Computed values

At the vdW-DF2 level, a neutral In-on-Pt antisite in SrMg2PtIn in I4mm (25-atom cell) shows an average DOS within approximately ±0.4 eV of the Fermi level of 0.537 states/eV per atom.
According to GGA-PBEsol, P substituting for Te in PdTe2 in P-3m1 (1 in 18) has an average DOS within approximately ±0.4 eV of the Fermi level of 0.421 states/eV per atom.